Computed values

Fe1 O1 (space group #119) (at a pressure of 4.5 GPa) was studied in LDA, where its calculated bandgap energy equals 0.00 eV.
Within r2SCAN, Mo3 N4 Ti1 (space group #187) (biaxially strained by +2% in the (11-20) plane) is found to have a calculated bandgap energy of 0.00 eV.
Within HSE06@PBE, Na2GeO2 (space group P212121) is found to have a calculated bandgap energy of 3.62 eV.
S4 W1 Zr1 (space group #187) was studied in LDA (VWN), where its calculated bandgap energy equals 0.00 eV.
Within HSE06@PBE, Al1 As2 In3 P2 (space group #8) (+2% biaxial strain in (001), no Poisson relaxation) is found to have a calculated bandgap energy of 1.03 eV.
Measurements on unstrained HgGa2S4 (I-4) find a band gap of 2.84 eV (300 K, same data interpreted as direct gap, unpolarized, optical measurements). Within HSE06@PBE, defect chalcopyrite HgGa2S4 (space group #82) (biaxially strained by +1% in the (001) plane) is found to have a calculated bandgap energy of 2.65 eV.
Within PBE0, I1 P1 Pb1 Sr1 (space group #25) is found to have a calculated bandgap energy of 1.30 eV.
Within HSE06@PBE, O3 Pb1 Zr1 (space group #99) is found to have a calculated bandgap energy of 3.16 eV.
Li8 O6 Sn1 (space group #185) was studied in HSE06, where its calculated bandgap energy equals 4.24 eV.
Within GW (G0W0@LDA), Cd1 F4 Pb1 (space group #123) is found to have a calculated bandgap energy of 5.22 eV.
Al1 As1 B3 N3 (space group #156) (at a pressure of 1 GPa) was studied in r²SCAN+rVV10, where its calculated bandgap energy equals 0.00 eV.
Hf1 Nb1 O6 Pb2 (space group #123) (+2.25% biaxial strain in (100), no Poisson relaxation) was studied in PBE, where its calculated bandgap energy equals 0.00 eV.
Within PBEsol, Au1 O6 Sc1 Sn2 (space group #25) is found to have a calculated bandgap energy of 0.59 eV.
Within LDA, Sr2MoCrO6 (space group P4/mmm) (+2% biaxial strain in the (001) plane, other dimensions held) (remark: not the ground state) is found to have a calculated bandgap energy of 0.00 eV.
Within PBEsol, Al1 Ga1 In1 N3 (space group #9) (biaxially strained by +1.2% in the (100) plane) is found to have a calculated bandgap energy of 1.50 eV.
Within r2SCAN, Al1 Ga1 In5 N7 (space group #160) (biaxially strained by +1.2% in the (0001) plane) is found to have a calculated bandgap energy of 0.22 eV.